Simulation summary

Within r2SCAN+rVV10, gold(II) fluoride [Immm, orthorhombic] (at 300 K) is found to have a cubic forces at classical thermal displacements percent of harmonic of 24, a four phonon percent of heat carrying phonons scattering of 16 and a tunnelling percent of conductivity of 2.
indium sesquiselenide [Imm2, orthorhombic] (at 300 K) was studied in r2SCAN+rVV10, where its cubic forces at classical thermal displacements percent of harmonic equals 20, its four phonon percent of heat carrying phonons scattering equals 28 and its tunnelling percent of conductivity equals 2.
Within r2SCAN meta-GGA, Na5O6Os [C2/m, monoclinic] (at 300 K) is found to have a cubic forces at classical thermal displacements percent of harmonic of 20, a four phonon percent of heat carrying phonons scattering of 19 and a tunnelling percent of conductivity of 11.
Ga2GeS [I-42d, tetragonal] (at 300 K) was studied in r2SCAN meta-GGA, where its cubic forces at classical thermal displacements percent of harmonic equals 18, its four phonon percent of heat carrying phonons scattering equals 8 and its tunnelling percent of conductivity equals 2.